Calculated properties

Formula & Symmetry & System & Theory & Remark & Result & measured \\
\hline
cubic HfO₂ & - & - & PBE & - & lowest optical phonon frequency at Γ (imaginary shown as negative) 224.3 1/cm & - \\
InGaN₂ & #115 & - & PBE & - & lowest optical phonon frequency at Γ (imaginary shown as negative) 143.7 1/cm & - \\
BiTeCl & P63mc & +0.8% biaxial strain in the (0001) plane & PBE+D3(BJ) & - & lowest optical phonon frequency at Γ (imaginary shown as negative) 21.02 1/cm & - \\
Mo₆PtAl & #200 & - & PET-OMat-S (machine-learned potential) & - & lowest optical phonon frequency at Γ (imaginary shown as negative) 103.3 1/cm & - \\
LiNiAsO4 & I-4 & - & PET-OMat-S (machine-learned potential) & - & lowest optical phonon frequency at Γ (imaginary shown as negative) 122.0 1/cm & - \\
SnSi3 & P-4m2 & - & LDA & - & lowest optical phonon frequency at Γ (imaginary shown as negative) 90.68 1/cm & - \\
hcp Ag & P63/mmc & - & GFN1-xTB (tight binding) & - & lowest optical phonon frequency at Γ (imaginary shown as negative) 63.75 1/cm & - \\
BaPbOS & #160 & - & PBE & - & lowest optical phonon frequency at Γ (imaginary shown as negative) 33.11 1/cm; direction-averaged optical dielectric constant 6.972; long-wavelength refractive index n_∞ averaged over polarisation directions 2.640 & - \\
RuRhCo2 & C2/m & - & PET-OMat-S (machine-learned potential) & - & lowest optical phonon frequency at Γ (imaginary shown as negative) 126.2 1/cm & - \\
MgCdZn₂O₄ & #38 & (001) in-plane biaxial strain of +2.4%, no out-of-plane cell relaxation & PBE & - & lowest optical phonon frequency at Γ (imaginary shown as negative) 63.14 1/cm & - \\
In₂AlP₂As & #8 & uniaxial strain ∥ [010]: -2% & PBEsol & - & lowest optical phonon frequency at Γ (imaginary shown as negative) 57.39 1/cm & - \\
beta-Si₃N₄ & - & P = 10 GPa & SevenNet-l3i5 (machine-learned potential) & - & lowest optical phonon frequency at Γ (imaginary shown as negative) 153.3 1/cm & - \\
CdO & - & two-dimensional (2D) nanosheet, at the lattice parameters of SnO & MACE-MPA-0 (machine-learned potential) & - & lowest optical phonon frequency at Γ (imaginary shown as negative) 78.09 1/cm & - \\
HfZrSi₂O₈ & #119 & - & PBE & - & lowest optical phonon frequency at Γ (imaginary shown as negative) 141.1 1/cm; direction-averaged optical dielectric constant 4.043 & - \\
Al₆PAs₅ & #156 & - & PET-OMat-S (machine-learned potential) & - & lowest optical phonon frequency at Γ (imaginary shown as negative) 46.73 1/cm & - \\
Pb₃GeSn₂ & #44 & - & SevenNet-0 (machine-learned potential) & doubtful: it relaxed to a cell whose proportions differ from the given one's by over 8% & lowest optical phonon frequency at Γ (imaginary shown as negative) 15.26 1/cm & - \\
rock-salt NbC & - & (001)-plane biaxial strain: +0.75% & MEAM (force field) & - & lowest optical phonon frequency at Γ (imaginary shown as negative) 519.1 1/cm & - \\
HfMoN₂ & #187 & - & MACE-MPA-0 (machine-learned potential) & - & lowest optical phonon frequency at Γ (imaginary shown as negative) -78.83 1/cm & - \\
Cu₃HgC & #221 & (001)-plane biaxial strain: -1.2% & MACE-MPA-0 (machine-learned potential) & - & lowest optical phonon frequency at Γ (imaginary shown as negative) 79.86 1/cm & - \\
TiTaNbN₃ & #25 & - & PET-MAD-S 1.6 (machine-learned potential) & - & lowest optical phonon frequency at Γ (imaginary shown as negative) 137.2 1/cm & - \\
Cd₇Pb & #123 & - & PBE & - & lowest optical phonon frequency at Γ (imaginary shown as negative) 37.38 1/cm & - \\
Y₂GeSnO₇ & #8 & - & MACE-MPA-0 (machine-learned potential) & - & lowest optical phonon frequency at Γ (imaginary shown as negative) 80.58 1/cm & - \\
BaAl₄ & #139 & (001)-plane biaxial strain: +3% & PBE+D3 & - & lowest optical phonon frequency at Γ (imaginary shown as negative) 63.42 1/cm & - \\
MgS & #186 & (11-20)-plane biaxial strain: -2.25% & r²SCAN+D3(BJ)-ATM & - & lowest optical phonon frequency at Γ (imaginary shown as negative) 60.42 1/cm; direction-averaged optical dielectric constant 3.786; long-wavelength refractive index n_∞ averaged over polarisation directions 1.946 & unstrained MgS (halite type, Fm-3m): refractive index 2.272 (at 589 nm); unstrained MgS (rock-salt, Fm-3m): electronic permittivity 5.11 \\
Nb₄FeS₈ & #216 & - & PET-OMat-S (machine-learned potential) & - & lowest optical phonon frequency at Γ (imaginary shown as negative) 33.30 1/cm & - \\
cubic perovskite CsCdF₃ & - & - & PBEsol & - & lowest optical phonon frequency at Γ (imaginary shown as negative) 77.22 1/cm & - \\
Pb₃STe₂ & #139 & - & PET-MAD-S 1.6 (machine-learned potential) & - & lowest optical phonon frequency at Γ (imaginary shown as negative) -97.11 1/cm & - \\
CaLi5 & P6/mmm & - & PBE & - & lowest optical phonon frequency at Γ (imaginary shown as negative) -53.12 1/cm & - \\
BaSb2 & Pa-3 & - & PBEsol & - & lowest optical phonon frequency at Γ (imaginary shown as negative) -33.29 1/cm & - \\
Ta₂Nb₃N₅ & #166 & - & PET-OMat-S (machine-learned potential) & - & lowest optical phonon frequency at Γ (imaginary shown as negative) 64.08 1/cm & - \\
PbFCl-type YOCl & - & (110) in-plane biaxial strain of +4.5%, no out-of-plane cell relaxation & PBE & - & lowest optical phonon frequency at Γ (imaginary shown as negative) 20.83 1/cm; direction-averaged optical dielectric constant 4.071; long-wavelength refractive index n_∞ averaged over polarisation directions 2.018 & - \\
ZnPbSeTe & #156 & - & WC & - & lowest optical phonon frequency at Γ (imaginary shown as negative) 16.18 1/cm & - \\